Relaxed structures from a DFT study of interstitial O at the P core of the 30° Shockley partial in InP (F-43m)

They can include metastable forms and reference structures, such as a clean host or a free molecule. Learned potentials proposed many of the starting structures, and made any amorphous part.

The defect in the dipole's cell (In288OP288, charge +2), relaxed in r2SCAN:
577
Lattice="22.3452 -20.4671 0.9988 21.172 20.4671 -0.9253 0 0 16.707" pbc="T T T"
P 13.006 9.776 -0.403
P 27.517 9.784 -0.251
In 15.433 10.62 -0.279
In 29.911 10.652 -0.337
P 15.464 13.187 -0.259
P 17.898 6.389 -0.227
P 25.145 6.377 -0.188
In 20.315 7.227 -0.189
In 27.544 7.232 -0.245
P 20.285 9.781 -0.206
In 22.697 10.626 -0.199
P 22.697 13.182 -0.162
In 17.89 14.033 -0.178
In 25.102 14.032 -0.194
In 25.212 3.825 -0.124
P 17.959 16.595 -0.09
P 25.117 16.587 -0.108
In 20.385 17.464 -0.061
In 22.953 0.417 0.031
In 27.996 -2.995 0.249
In 13.581 -3.05 0.255
P 30.528 -7.242 0.397
P 32.97 -3.76 0.387
In 11.193 -6.561 0.474
In 32.946 -6.353 0.492
P 11.245 -4.047 0.463
P 8.748 -7.275 0.625
In 6.336 -3.021 0.754
In 35.413 -2.975 0.832
P 6.411 -0.463 0.924
In 4.063 0.447 0.989
P 42.935 -0.443 1.093
In 40.545 0.426 1.146
P 35.645 -0.421 1.237
P 4.398 2.99 1.25
In 6.835 3.871 1.303
P 6.911 6.419 1.416
P 10.223 -0.721 1.5
In 35.959 3.92 1.503
P 35.977 6.456 1.55
In 9.363 7.186 1.62
P 11.891 2.858 1.719
P 33.547 3.153 1.72
In 31.143 7.298 1.708
P 31.136 9.837 1.733
In 11.794 10.65 1.667
In 14.289 3.807 1.841
P 14.24 6.366 1.764
P 28.763 6.397 1.837
P 16.65 9.778 1.821
In 26.309 10.626 1.845
In 28.806 3.846 1.903
P 21.526 6.376 1.907
In 16.663 7.217 1.851
In 23.934 7.224 1.901
P 23.903 9.778 1.887
In 19.07 10.625 1.88
P 19.088 13.185 1.914
P 26.301 13.18 1.881
In 21.503 14.039 1.935
P 19.191 2.975 1.954
P 26.425 2.969 1.969
In 21.599 3.823 1.975
P 21.556 16.599 2.026
In 23.966 17.472 2.006
P 31.312 -0.456 2.078
P 24.187 -0.443 2.119
In 12.451 0.36 2.053
In 19.369 0.427 2.132
In 26.576 0.418 2.094
In 33.546 0.674 2.143
In 21.937 -16.618 2.244
P 16.971 -0.426 2.168
O 9.378 0.398 2.205
P 19.525 -17.485 2.284
P 22.005 -14.062 2.331
In 24.423 -13.21 2.342
P 19.59 -7.235 2.349
In 22 -6.392 2.336
P 21.936 -3.837 2.259
In 17.115 -2.978 2.284
In 24.345 -2.995 2.275
In 17.215 -13.18 2.39
P 24.446 -10.652 2.371
P 17.208 -10.632 2.418
In 19.618 -9.788 2.37
In 26.865 -9.806 2.418
P 26.858 -7.245 2.387
In 14.761 -6.403 2.434
P 14.721 -3.849 2.386
P 29.24 -3.843 2.368
In 9.926 -3.133 2.442
In 31.661 -2.993 2.425
In 29.281 -6.41 2.465
P 31.727 -10.701 2.564
In 12.379 -9.809 2.561
P 12.364 -7.263 2.602
P 34.163 -7.236 2.605
In 7.531 -6.447 2.726
In 36.597 -6.423 2.82
P 7.534 -3.894 2.797
P 36.658 -3.855 2.903
In 39.106 -3.023 3.006
In 7.45 0.605 3.005
P 2.96 -0.435 3.11
P 39.358 -0.468 3.223
In 0.57 0.433 3.153
In 36.999 0.413 3.298
P 8.018 3.05 3.445
P 37.112 2.977 3.553
In 10.548 3.648 3.732
P 10.572 6.258 3.724
In 34.78 7.284 3.657
In 32.343 4.007 3.814
P 32.35 6.523 3.799
In 12.982 7.184 3.831
P 13 9.764 3.774
In 29.928 10.659 3.837
In 27.552 7.245 3.929
P 27.527 9.796 3.925
In 15.424 10.617 3.899
P 15.453 13.187 3.921
P 15.531 2.963 3.964
P 30.019 2.984 3.984
In 17.955 3.814 4.025
P 17.887 6.371 3.95
P 25.154 6.38 3.987
In 20.304 7.219 3.989
P 20.283 9.776 3.969
In 22.696 10.628 3.977
P 22.707 13.187 4.013
In 17.879 14.028 4.005
In 25.115 14.042 3.983
P 22.821 2.97 4.071
In 25.216 3.827 4.051
P 17.939 16.59 4.102
P 25.162 16.603 4.069
In 20.361 17.458 4.124
P 27.74 -0.46 4.218
P 20.603 -0.438 4.208
In 15.697 0.421 4.231
In 22.992 0.42 4.201
In 30.099 0.423 4.161
P 23.119 -17.478 4.333
In 25.542 -16.616 4.344
In 20.728 -2.99 4.342
P 13.267 -0.444 4.347
In 18.341 -16.614 4.384
P 25.624 -14.059 4.435
In 20.807 -13.203 4.426
P 23.212 -7.243 4.432
In 18.386 -6.393 4.44
P 18.328 -3.841 4.367
P 25.569 -3.848 4.382
In 27.985 -3.008 4.431
P 18.395 -14.058 4.465
In 28.045 -13.203 4.504
P 20.817 -10.646 4.456
P 28.085 -10.642 4.519
In 16.01 -9.793 4.517
In 23.232 -9.8 4.456
P 15.983 -7.246 4.506
In 25.629 -6.405 4.464
In 13.484 -2.992 4.452
P 13.607 -10.648 4.615
In 30.518 -9.816 4.631
P 30.529 -7.238 4.573
P 32.984 -3.762 4.563
In 32.95 -6.355 4.668
In 11.118 -6.348 4.663
P 11.055 -3.758 4.657
P 8.739 -7.257 4.803
In 6.402 -3.022 4.931
In 35.442 -3.01 4.994
P 6.612 -0.46 5.139
In 4.197 0.433 5.204
P 42.871 -0.448 5.29
In 33.549 0.668 5.324
P 35.785 -0.47 5.388
In 40.492 0.43 5.354
P 4.403 2.99 5.437
In 6.819 3.89 5.529
P 6.908 6.433 5.614
In 35.974 3.918 5.655
P 35.982 6.454 5.73
In 9.365 7.187 5.779
In 11.794 10.652 5.841
P 11.827 2.878 5.916
P 33.569 3.13 5.858
P 14.224 6.348 5.942
In 31.139 7.303 5.91
P 31.134 9.841 5.917
In 14.267 3.782 6.022
P 28.759 6.399 6.014
In 16.651 7.205 6.024
P 16.646 9.768 5.994
In 26.307 10.623 6.021
P 19.195 2.973 6.125
P 26.421 2.968 6.147
In 21.602 3.822 6.148
In 28.8 3.849 6.057
P 21.527 6.375 6.081
In 23.935 7.223 6.073
P 23.902 9.776 6.062
In 19.067 10.617 6.055
P 19.089 13.177 6.088
P 26.298 13.175 6.062
In 21.504 14.035 6.108
P 31.44 -0.411 6.227
P 21.559 16.594 6.195
In 23.968 17.467 6.173
P 16.994 -0.443 6.275
P 24.174 -0.446 6.315
In 19.382 0.425 6.268
In 26.559 0.418 6.301
In 21.924 -16.612 6.427
P 21.935 -3.841 6.444
In 17.109 -2.994 6.441
P 19.511 -17.482 6.466
P 22 -14.057 6.51
In 24.417 -13.201 6.522
P 24.446 -10.643 6.548
P 19.589 -7.237 6.533
In 22 -6.395 6.517
P 14.716 -3.863 6.512
P 29.257 -3.829 6.542
In 24.344 -2.997 6.456
In 12.1 0.398 6.529
In 17.219 -13.18 6.566
P 17.21 -10.633 6.601
In 19.62 -9.79 6.55
In 26.867 -9.799 6.601
P 26.865 -7.238 6.565
In 14.765 -6.414 6.592
In 29.289 -6.399 6.642
In 31.677 -2.957 6.591
P 31.728 -10.7 6.736
In 12.378 -9.816 6.694
P 12.364 -7.272 6.687
P 34.161 -7.235 6.784
In 7.527 -6.453 6.911
In 9.923 -3.093 6.892
In 36.594 -6.417 7.006
P 7.527 -3.906 7.01
P 36.643 -3.847 7.103
In 39.087 -3.005 7.193
P 2.947 -0.438 7.247
In 0.567 0.438 7.297
In 7.658 0.472 7.297
P 39.279 -0.445 7.431
In 36.903 0.474 7.534
P 8.072 2.987 7.599
P 9.918 -0.621 7.733
P 37.096 3.015 7.741
In 34.769 7.295 7.831
In 10.556 3.738 7.939
P 10.572 6.317 7.906
P 13.005 9.778 7.949
In 32.351 3.914 7.97
P 32.363 6.457 7.969
In 12.995 7.203 8.009
In 29.908 10.647 8.016
P 15.555 2.97 8.133
P 17.894 6.383 8.124
In 27.542 7.23 8.108
P 20.284 9.779 8.146
P 27.514 9.781 8.102
In 15.432 10.62 8.074
P 15.463 13.187 8.095
P 22.815 2.966 8.249
P 30.001 3.003 8.154
In 17.968 3.831 8.194
In 25.212 3.824 8.229
P 25.143 6.375 8.165
In 20.312 7.223 8.164
In 22.696 10.625 8.154
P 22.699 13.182 8.192
In 17.889 14.032 8.177
In 25.105 14.033 8.161
P 25.129 16.587 8.247
In 30.189 0.467 8.286
P 17.956 16.594 8.267
In 20.381 17.463 8.299
P 20.556 -0.435 8.389
P 27.814 -0.443 8.379
In 15.864 0.437 8.368
In 22.954 0.415 8.384
P 23.116 -17.475 8.508
In 25.536 -16.607 8.522
P 18.306 -3.837 8.543
In 20.711 -2.987 8.517
P 13.525 -0.489 8.452
In 18.339 -16.611 8.569
P 18.396 -14.057 8.644
P 25.622 -14.051 8.611
In 20.807 -13.202 8.606
P 20.823 -10.647 8.634
In 23.237 -9.799 8.636
P 23.221 -7.242 8.609
In 18.373 -6.391 8.617
In 25.636 -6.399 8.641
P 25.583 -3.841 8.557
In 13.553 -3.042 8.622
In 27.998 -2.996 8.602
In 28.044 -13.198 8.698
P 28.083 -10.639 8.704
In 15.994 -9.792 8.693
P 15.965 -7.241 8.684
P 32.97 -3.76 8.74
P 13.581 -10.625 8.789
In 30.518 -9.819 8.807
P 30.528 -7.241 8.75
In 11.179 -6.564 8.825
In 32.946 -6.352 8.845
P 11.226 -4.049 8.819
P 8.74 -7.282 8.978
In 6.346 -3.007 9.107
In 35.412 -2.974 9.185
P 6.382 -0.447 9.282
In 4.05 0.472 9.377
P 42.921 -0.444 9.466
In 40.535 0.427 9.508
P 35.645 -0.421 9.59
P 4.399 3.006 9.611
In 6.854 3.835 9.688
P 6.916 6.391 9.788
In 35.959 3.919 9.856
P 35.977 6.455 9.902
P 9.974 -0.638 9.98
In 9.359 7.195 9.973
In 11.795 10.652 10.02
P 11.894 2.917 10.062
P 33.546 3.153 10.073
P 14.246 6.377 10.115
In 31.143 7.296 10.061
P 31.135 9.835 10.087
In 14.306 3.819 10.191
P 28.763 6.396 10.19
In 16.669 7.223 10.203
P 16.654 9.783 10.174
P 23.905 9.78 10.24
In 19.074 10.627 10.233
In 26.311 10.63 10.199
P 26.308 13.183 10.234
P 19.19 2.974 10.303
P 26.425 2.969 10.322
In 21.599 3.822 10.326
In 28.806 3.845 10.256
P 21.527 6.376 10.26
In 23.934 7.225 10.254
P 19.092 13.188 10.268
In 21.508 14.04 10.289
P 31.312 -0.457 10.432
In 26.58 0.418 10.446
P 21.565 16.599 10.38
In 23.977 17.468 10.361
P 16.967 -0.432 10.511
P 24.192 -0.444 10.468
In 12.254 0.403 10.456
In 19.364 0.426 10.478
In 33.545 0.674 10.495
P 19.518 -17.484 10.642
In 21.929 -16.615 10.608
P 21.939 -3.84 10.61
In 17.114 -2.984 10.634
In 24.347 -2.995 10.627
P 22 -14.059 10.69
In 17.215 -13.182 10.742
In 24.417 -13.206 10.705
P 24.444 -10.648 10.729
In 19.619 -9.791 10.722
P 19.592 -7.238 10.701
P 26.857 -7.241 10.746
In 22.002 -6.394 10.689
P 14.722 -3.855 10.732
P 29.24 -3.844 10.722
P 17.209 -10.636 10.769
In 26.863 -9.801 10.784
In 14.762 -6.408 10.783
In 29.281 -6.41 10.82
In 9.967 -3.106 10.807
In 31.661 -2.993 10.779
P 31.726 -10.695 10.918
In 12.38 -9.817 10.909
P 12.366 -7.273 10.943
P 34.162 -7.234 10.958
In 7.536 -6.434 11.077
P 7.564 -3.883 11.142
In 36.597 -6.422 11.174
In 7.827 0.423 11.202
P 36.655 -3.854 11.257
In 39.103 -3.022 11.361
P 2.96 -0.44 11.478
In 0.573 0.436 11.518
P 39.351 -0.468 11.584
In 36.993 0.414 11.655
P 8.139 2.927 11.75
P 37.108 2.978 11.909
In 34.78 7.282 12.01
In 10.603 3.72 12.097
P 10.586 6.303 12.081
P 13.007 9.778 12.128
In 32.342 4.007 12.168
P 32.35 6.523 12.153
In 13.003 7.202 12.187
In 29.927 10.66 12.189
P 15.538 2.968 12.314
P 30.019 2.984 12.337
P 17.892 6.374 12.303
P 25.154 6.381 12.34
In 20.309 7.223 12.342
In 27.552 7.245 12.282
P 20.288 9.781 12.322
P 27.527 9.796 12.278
In 15.431 10.626 12.253
In 22.701 10.633 12.331
P 15.456 13.193 12.275
In 25.127 14.052 12.336
P 22.822 2.971 12.423
In 17.962 3.817 12.377
In 25.217 3.828 12.404
P 22.717 13.193 12.367
In 17.883 14.031 12.358
P 25.194 16.613 12.418
P 20.614 -0.439 12.546
In 23 0.422 12.549
In 30.098 0.424 12.515
P 17.942 16.593 12.455
In 20.365 17.457 12.476
P 27.74 -0.459 12.572
In 15.692 0.423 12.56
P 23.124 -17.475 12.689
In 18.336 -16.613 12.742
In 25.549 -16.613 12.706
P 18.333 -3.844 12.714
P 25.568 -3.844 12.736
In 20.732 -2.99 12.692
P 13.264 -0.448 12.658
P 18.391 -14.057 12.821
P 25.625 -14.057 12.794
In 20.802 -13.201 12.783
P 20.814 -10.645 12.812
In 23.229 -9.798 12.812
P 23.211 -7.241 12.788
In 18.388 -6.395 12.791
In 25.626 -6.4 12.82
In 13.492 -2.998 12.799
In 27.985 -3.007 12.785
In 28.052 -13.215 12.868
P 28.087 -10.651 12.878
In 16.01 -9.799 12.868
P 15.986 -7.253 12.853
P 30.529 -7.239 12.928
P 32.982 -3.762 12.917
P 13.606 -10.65 12.966
In 30.517 -9.817 12.989
In 11.125 -6.372 13.006
In 32.949 -6.356 13.022
P 11.077 -3.79 13.001
P 8.738 -7.257 13.154
In 6.438 -2.99 13.273
In 35.44 -3.01 13.348
P 6.746 -0.434 13.407
In 4.299 0.426 13.507
P 42.869 -0.449 13.647
P 35.781 -0.47 13.745
In 40.491 0.432 13.71
In 33.546 0.668 13.682
P 4.445 2.981 13.775
In 6.89 3.805 13.838
P 6.933 6.371 13.948
In 35.971 3.92 14.01
P 35.979 6.456 14.086
In 9.368 7.187 14.146
P 33.567 3.131 14.213
In 11.795 10.652 14.197
P 11.86 2.89 14.267
P 14.236 6.358 14.297
In 31.138 7.305 14.263
P 16.651 9.775 14.347
P 31.134 9.842 14.27
In 14.29 3.794 14.379
In 28.8 3.85 14.411
P 21.53 6.379 14.435
P 28.759 6.4 14.367
In 16.661 7.213 14.378
In 23.937 7.226 14.427
P 23.904 9.779 14.416
In 19.072 10.622 14.408
In 26.31 10.626 14.375
P 19.094 13.182 14.44
P 26.302 13.178 14.417
P 19.2 2.977 14.48
P 26.421 2.969 14.5
In 21.606 3.826 14.502
In 21.51 14.039 14.459
P 21.57 16.598 14.544
In 23.981 17.472 14.511
P 17.024 -0.44 14.589
P 31.437 -0.411 14.582
In 19.405 0.429 14.605
P 24.172 -0.443 14.668
In 26.558 0.419 14.655
P 19.512 -17.481 14.82
In 21.926 -16.612 14.781
P 21.934 -3.838 14.798
In 17.12 -2.99 14.788
In 24.342 -2.994 14.81
In 12.151 0.395 14.828
P 21.998 -14.057 14.864
In 17.216 -13.179 14.922
In 24.415 -13.2 14.877
P 24.445 -10.643 14.902
In 19.617 -9.788 14.906
P 19.587 -7.235 14.888
P 26.863 -7.236 14.917
In 14.771 -6.422 14.938
In 21.998 -6.392 14.872
P 14.733 -3.873 14.851
P 29.256 -3.829 14.897
In 31.676 -2.958 14.946
P 17.207 -10.631 14.957
In 12.38 -9.82 15.048
In 26.865 -9.797 14.951
P 12.369 -7.278 15.039
In 29.288 -6.399 14.997
P 31.729 -10.701 15.094
P 34.162 -7.234 15.138
In 9.943 -3.128 15.216
In 7.53 -6.447 15.265
In 36.594 -6.416 15.36
P 7.534 -3.901 15.363
P 36.644 -3.846 15.456
In 39.088 -3.005 15.545
P 2.991 -0.433 15.548
In 0.599 0.436 15.632
In 7.73 0.443 15.653
P 39.277 -0.445 15.785
In 36.902 0.474 15.888
P 10.017 -0.656 15.955
P 8.098 2.966 15.961
P 37.096 3.016 16.094
In 34.768 7.298 16.188
In 10.581 3.713 16.301
In 32.35 3.915 16.324
P 10.579 6.299 16.264
P 32.363 6.459 16.323
In 12.996 7.2 16.364
P 15.566 2.975 16.493
P 30 3.004 16.508
In 30.186 0.468 16.641
P 22.815 2.968 16.604
In 17.976 3.839 16.551
P 13.634 -0.505 16.715
P 20.554 -0.431 16.742
P 27.811 -0.443 16.734
In 15.943 0.448 16.695
P 23.133 -17.477 16.852
In 18.339 -16.609 16.922
In 25.558 -16.619 16.858
P 18.306 -3.832 16.899
P 25.581 -3.839 16.911
In 20.711 -2.983 16.872
P 18.394 -14.055 16.999
P 25.629 -14.061 16.955
In 20.806 -13.201 16.96
In 28.053 -13.211 17.016
P 20.821 -10.645 16.988
P 28.087 -10.649 17.043
In 15.993 -9.789 17.05
In 23.235 -9.797 16.989
P 15.963 -7.237 17.04
P 23.218 -7.24 16.963
In 18.37 -6.387 16.972
In 25.634 -6.397 16.994
P 13.579 -10.621 17.147
In 30.518 -9.821 17.162
